First-principles data

## F interstitial at the coincidence-lattice interface between Al₃Sc(111) and Ti-terminated TiN(111), most stable solute position, Γ = 1/0.87 atoms/nm², 1:4 interface supercell, twisted by 0°, TiN lattice strained -3.4% and -3.4%
r²SCAN results
remark: an idealized interface, with no sites tried inside the TiN
shortest F-Sc distance from the solute: 1.97 Å
shortest F-Ti distance from the solute: 1.97 Å
shortest F-N distance from the solute: 2.58 Å
Bader charge of the F solute: -0.86 e
Hirshfeld magnetic moment of the F solute: 0.00 μB
Voronoi volume of the F solute: 10.9 Å³